Calculated properties

- cubic PdCs2Cl6 (Fm-3m, cubic): r2SCAN+rVV10 average atomic basin volume of cesium from Bader analysis 34.5 Å^3, average atomic basin volume of palladium from Bader analysis 12.6 Å^3, average atomic basin volume of chlorine from Bader analysis 29.2 Å^3
- cubic Ag5Y (F-43m, cubic): r²SCAN average atomic basin volume of yttrium from Bader analysis 16.4 Å^3, average atomic basin volume of silver from Bader analysis 20.1 Å^3
- orthorhombic Zn5AuCa6 (Cmmm, orthorhombic): r²SCAN average atomic basin volume of calcium from Bader analysis 15.1 Å^3, average atomic basin volume of gold from Bader analysis 37.6 Å^3, average atomic basin volume of zinc from Bader analysis 32.4 Å^3
- Sc2GeTe (R3m): r²SCAN average atomic basin volume of scandium from Bader analysis 12.2 Å^3, average atomic basin volume of germanium from Bader analysis 32.2 Å^3, average atomic basin volume of tellurium from Bader analysis 37.9 Å^3
- Ba3Cd2As4 (C2/m): r2SCAN+rVV10 average atomic basin volume of barium from Bader analysis 27.8 Å^3, average atomic basin volume of cadmium from Bader analysis 22.2 Å^3, average atomic basin volume of arsenic from Bader analysis 34.3 Å^3
- triclinic C6H6N4O8 (P-1, triclinic): r2SCAN+rVV10 average atomic basin volume of carbon from Bader analysis 5.6 Å^3, average atomic basin volume of hydrogen from Bader analysis 5.0 Å^3, average atomic basin volume of oxygen from Bader analysis 14.0 Å^3, average atomic basin volume of nitrogen from Bader analysis 7.4 Å^3
- orthorhombic Fe3O4 (Cmcm, orthorhombic): r2SCAN+U average atomic basin volume of iron from Bader analysis 8.0 Å^3, average atomic basin volume of oxygen from Bader analysis 11.3 Å^3
- tetragonal ZnTaHf2 (P4/mmm, tetragonal): r²SCAN average atomic basin volume of hafnium from Bader analysis 16.6 Å^3, average atomic basin volume of tantalum from Bader analysis 23.6 Å^3, average atomic basin volume of zinc from Bader analysis 19.8 Å^3
- Sc4GeAs2P (P2/m): r²SCAN average atomic basin volume of scandium from Bader analysis 11.1 Å^3, average atomic basin volume of germanium from Bader analysis 29.7 Å^3, average atomic basin volume of arsenic from Bader analysis 29.5 Å^3, average atomic basin volume of phosphorus from Bader analysis 28.4 Å^3
- Tl4InCl5 (I4): r2SCAN+rVV10 average atomic basin volume of thallium from Bader analysis 31.2 Å^3, average atomic basin volume of indium from Bader analysis 29.7 Å^3, average atomic basin volume of chlorine from Bader analysis 30.8 Å^3
- cubic Cs2AgCmI6 (Fm-3m, cubic): r2SCAN+rVV10 average atomic basin volume of cesium from Bader analysis 44.0 Å^3, average atomic basin volume of silver from Bader analysis 20.0 Å^3, ⟨V_Bader⟩(Cm) 21.1 Å^3, average atomic basin volume of iodine from Bader analysis 51.2 Å^3
- AuNb4P2S20 (C2/c): r2SCAN+rVV10 average atomic basin volume of gold from Bader analysis 28.8 Å^3, average atomic basin volume of niobium from Bader analysis 12.0 Å^3, average atomic basin volume of phosphorus from Bader analysis 9.6 Å^3, average atomic basin volume of sulfur from Bader analysis 25.4 Å^3
- orthorhombic InCuS2 (Pna2_1, orthorhombic): r²SCAN average atomic basin volume of copper from Bader analysis 14.2 Å^3, average atomic basin volume of indium from Bader analysis 18.8 Å^3, average atomic basin volume of sulfur from Bader analysis 25.9 Å^3
- KAg3HfS4 (P-43m): r2SCAN+rVV10 average atomic basin volume of potassium from Bader analysis 23.2 Å^3, average atomic basin volume of silver from Bader analysis 24.9 Å^3, average atomic basin volume of hafnium from Bader analysis 13.6 Å^3, average atomic basin volume of sulfur from Bader analysis 31.8 Å^3
- tetragonal GaPt4La2P3 (P-4m2, tetragonal): r²SCAN average atomic basin volume of lanthanum from Bader analysis 20.0 Å^3, average atomic basin volume of platinum from Bader analysis 20.5 Å^3, average atomic basin volume of gallium from Bader analysis 13.0 Å^3, average atomic basin volume of phosphorus from Bader analysis 15.9 Å^3
- tetragonal Ga3CrTi4 (I4/mmm, tetragonal): r²SCAN average atomic basin volume of titanium from Bader analysis 11.4 Å^3, average atomic basin volume of chromium from Bader analysis 16.5 Å^3, average atomic basin volume of gallium from Bader analysis 19.3 Å^3